RPBE//rev-vdW-DF2 run on SiHCl3 on Si-terminated C54 TiSi2(111) with preadsorbed C6H6 (1.7 nm⁻²), 1.82 nm² cell (remark: the same calculation in rev-vdW-DF2 missed its lab check on clean surfaces; an adsorbed state may be short-lived) finished: adsorption energy (negative if bound) = 0.19 eV
PBE0-D3(BJ)//ωB97X-D3(BJ) run on the reactant complex of the gas-phase abstraction Ir(EtCp)(CO)2 + CH3 → Ir(cyclo[C(CHCH3)CHCHCHCH])(CO)2 + CH4, doublet (remark: not checked against measurements) finished: enthalpy at 298 K relative to the separated reactants = -5.5 kJ/mol
r2SCAN on r2SCAN+rVV10 geometries run on hydroxylated hexagonal La2O3(0001), with 10.0 OH per nm², C atom (in C4H10Al; bonded to 3 H and C; one of 2 alike) of the adsorbed product of the step O-H* + AlEt3 → O-AlEt2* + C2H6, coverage 0.83 per nm² (remark: one of several forms of this termination; the surface is metastable, as it has a lower form; the product may have lower forms) finished: Bader charge of C (ground state) = 0.02 e, range of the initial-state C 1s shifts over the like atoms (highest less lowest) = 0.19 eV
HSE06 on r2SCAN+rVV10 geometries run on (111)-stacked superlattice of perovskite-structured BaTiO3 and BaSnO3, 3 and 1 cation planes in turn, stress-free (remark: not checked against measurements) finished: energy relative to 0.75 perovskite BaTiO3 + 0.25 perovskite BaSnO3 = 23.4 meV per formula unit
optB88-vdW//rev-vdW-DF2 run on reaction TiI4* + Al* → TiI3* + AlI* on Al-terminated γ-TiAl(110) precovered with 17.5 Al per nm², 1.37 nm² cell (remark: the same calculation in rev-vdW-DF2 missed its lab check on clean surfaces' barriers; an adsorbed state may be short-lived; it may split as it lands) finished: activation barrier from the separately adsorbed reactants = 0.23 eV
r2SCAN+rVV10 on rev-vdW-DF2 geometries run on bare Ir(111), ordered monolayer of the amine C18H39N (R-NH2 → RNH2*, R = octadecyl), 3.93 molecules per nm², 1 per cell (remark: not checked against measurements; a thicker slab probably binds a little more strongly) finished: reaction energy per molecule (from the uncoated surface and the gas, negative if favourable) = -2.85 eV
HSE06 on r2SCAN geometries run on ZnSe (F-43m) with Li on 6.25% of the Zn sites (1.4×10²¹ cm⁻³), periodic array of neutral dopants, at the undoped r2SCAN lattice, no spin-orbit coupling (remark: not checked against measurements) finished: band velocity relative to the undoped band's (corrected for the array's band folding, at the Fermi surface) = 0.95, spectral weight kept by the unfolded band (at the Fermi surface) = 93 %, share of the band on Li (at the Fermi surface) = 0.9 %, share of the band on the replaced atom before doping (at the Fermi surface) = 1.2 %
PBEsol run on β-Si3N4(0001) with surface densities of 6.0 nm⁻² for NH2 and 6.0 nm⁻² for NH, band of the antisymmetric Si-C stretch of CH3 bonded to Si (mixed with the rock of CH3 bonded to Si; skeletal bend at Si bonded to two C and two N; the higher in wavenumber of 2 such; one mode per cell) at the reacting site after the step N-H* + SiMe3(NMe2) → N-SiMe2(NMe2)* + CH4, 1.5 nm² cell (remark: not checked against measurements; the product may have lower forms) finished: infrared intensity (per cell, field normal to the surface) = 11 km/mol
HSE06 run on cubic diamond (carbon), As–N defect pair (As(C)–N(C)), charge +1, spin 1/2, about Cs symmetry, nucleus: N with 2 C at 1.44 Å and 1 As at 1.71 Å, part of the defect, 2.05 Å from the atom with the most spin finished: principal ¹⁴N hyperfine value (smallest in size) = 90.0 MHz, principal ¹⁴N hyperfine value (middle in size) = 90.2 MHz, principal ¹⁴N hyperfine value (largest in size) = 118 MHz, core-polarization part of the isotropic ¹⁴N hyperfine coupling = -7.63 MHz
LAK on r2SCAN geometries run on indium gallium oxide (amorphous, 2 In per 1 Ga), O atom (bonded to 3 In and 1 Ga; 2.95 Å from the defect) at an O vacancy holding one H (charge -1; as H on metal; the missing O was bonded to 4 In; nearest metals In at 2.0 Å, In at 2.2 Å, In at 2.4 Å, In at 2.6 Å and Ga at 3.4 Å) (remark: such values missed their lab check; a learned potential made the glass; it may ionize in a larger cell; metals trap two of the electrons, and in HSE06 such forms are almost never as stable as charge +1; includes a lasting rearrangement of the glass) finished: quadrupole coupling C_Q of ¹⁷O = 3.24 MHz
r2SCAN+rVV10 run on one HF molecule on free-standing monolayer 1H-MoS2 with a vacancy of one Mo and three of its S neighbours (cut from the upper face), dissociated and chemisorbed (remark: the defect has reconstructed, with an atom moved to another site; one such state, which may not be the lowest) finished: largest displacement of an atom of the sheet = 0.74 Å, net spin moment = 0.00 μB, size of the largest atomic moment that opposes the main one (in its PAW sphere) = 0.17 μB, size of the largest atomic moment (in its PAW sphere) = 0.34 μB
r2SCAN run on MgZn3Se4 (P-43m), W on Mg's site, an ordered alloy (remark: this charge state isn't settled) finished: Bader charge of the W atom (defect charge +1) = 1.20 e, Bader charge of the W atom (defect charge 0) = 0.96 e
r2SCAN with semicore states run on amorphous Ga-Zn oxide (Ga:Zn = 1:1), O atom (bonded to 2 Ga and 1 Zn at 1.81 to 1.93 Å), defect-free, quenched sample 5 (remark: such values missed their lab check; a learned potential made the glass) finished: quadrupole coupling C_Q of ¹⁷O = 5.54 MHz
PBE0-D3(BJ)//ωB97X-D3(BJ) run on gaseous Cr(CO)4(N2)⁺, quartet, cation of: tetracarbonyl(dinitrogen)chromium (remark: a ground state's spin is unsure) finished: electronic energy of the doublet relative to the quartet = 0.22 eV
HSE06 ΔSCF on r2SCAN+rVV10 geometries run on hydroxylated monoclinic ZrO2(001), with 7.5 bridging OH per nm², surface O atom (bonded to 2 Zr, and to Al of the adsorbate; accepting an H bond from O; 0.2 Å below the adsorbate-free surface's top heavy atom) beside the adsorbed product of the step O-H* + AlEt3 → O-AlEt2* + C2H6, coverage 0.93 per nm² (remark: its lab check passed, but had no case like this; the product may have lower forms) finished: core-level O 1s binding energy (from the vacuum level of the adsorbate-free surface, calibrated to one measured line) = 535.24 eV, core-level O 1s binding-energy shift (relative to the substrate's own line) = 0.19 eV
HSE06+rVV10 on r2SCAN+rVV10 geometries run on single Cd atom on freestanding 1T-HfS2 monolayer with one S vacancy in the top S layer (remark: the same calculation in r2SCAN+rVV10 missed its lab check) finished: binding energy (at its deepest site, against the free atom, positive if bound) = 1.25 eV, energy relative to the free atom (at the transition state for passing through) = 2.45 eV, energy relative to an adatom on the pristine sheet (at its deepest site) = -1.03 eV, energy relative to an adatom on the pristine sheet (at the transition state for passing through) = 2.67 eV